transition-state theory on rev-vdW-DF2//r2SCAN+rVV10 (no better than guessing on published processes) gives the initial uptake of RuO4 after the inhibitor butylamine (100 Pa; a layer with a one-molecule gap in each cell wherever it stays) on adsorbate-free TiN(100) versus a-Si3N4 with coverages of 4.3 NH2 nm⁻² and 4.3 NH nm⁻² (precursor supplied at 10 Pa) (remark: this method missed its lab check on sticking probabilities; first steps on ideal surfaces, not a film's selectivity; one patch of a glass that a learned potential made; the limits are for a further step that takes 1 s or no time; the slab has a lower form; this approach missed its lab check on selectivity; uptake on Si3N4 is rough; uptake on TiN(100) is rough) a lower limit of lg(r_TiN(100)/r_Si3N4) at 350 °C of 7.8 and an upper bound on log10(r_TiN(100)/r_Si3N4) at 350 °C of 10.1.